First-principles data

ordered Sn0.5Ge0.5O2 (Cmmm) by r²SCAN => cell length a 6.437 Å, unit-cell parameter b 6.552 Å, cell length c 3.050 Å, density ρ 6.592 g cm⁻³, ⟨dNN⟩ 1.924 Å, mean Ge–neighbor distance (6 nearest neighbors) 1.920 Å
double perovskite Ba2MgWO6 (Fm-3m), Ta substituting for W, 1 in 4 by PBE => cell length a 8.198 Å, ⟨dNN⟩ (dopant site, 6-fold coordination) 2.011 Å, lattice volume change on a per-atom basis 0.842 %
ordered Mg0.5Cd0.5S (R-3m), point defect Ga(Cd), site fraction 1/7 by r²SCAN => cell length a 3.761 Å, cell length c 18.47 Å, ⟨dNN⟩ (dopant site, 6-fold coordination) 2.648 Å, lattice volume change on a per-atom basis -0.746 %
C (Fd-3m) by PBEsol => cell length a 3.554 Å, density ρ 3.555 g cm⁻³, ⟨dNN⟩ 1.539 Å, mean C–neighbor distance (4 nearest neighbors) 1.539 Å; vs experimental value: a = 3.56 Å (diamond, 298 K), density 3.51 g/cm³ (cubic)
fcc Pt, point defect Pd(Pt), site fraction 1/27 by r²SCAN => cell length a 3.938 Å, ⟨dNN⟩ (dopant site, 12-fold coordination) 2.779 Å, lattice volume change on a per-atom basis -0.122 %
CoFe, thin film exposing the (110) face, film thickness ~12 Å by LDA => cell length a 2.763 Å, unit-cell parameter b 3.907 Å, ⟨dNN⟩ 2.362 Å, vertical height h between the lowest and highest atoms 9.835 Å
rock-salt AgCl (Fm-3m), Au substituting for Ag, 1 in 16 by PBEsol => cell length a 5.470 Å, ⟨dNN⟩ (dopant site, 6-fold coordination) 2.776 Å, lattice volume change on a per-atom basis 1.223 %
Ca3P2O8 (R-3m) by PBEsol => cell length a 5.236 Å, cell length c 18.58 Å; vs experimental value: a = 5.249, c = 18.674 Å (γ (tuite structure), synthetic)
NbWS3Se (P3m1) by PBE+D3(BJ) => cell length a 3.258 Å, cell length c 12.12 Å
TaS2, 2D sheet by PBE => cell length a 3.341 Å, ⟨dNN⟩ 2.485 Å, vertical height h between the lowest and highest atoms 3.132 Å, mean Ta–neighbor distance (6 nearest neighbors) 2.485 Å
Ge11Si3 (P1) by PBEsol => cell length a 3.975 Å, unit-cell parameter b 6.880 Å, cell length c 11.91 Å
IrSn2 (Fm-3m) by PBEsol => cell length a 6.347 Å; vs experimental value: a = 6.34 Å (fluorite, 298 K)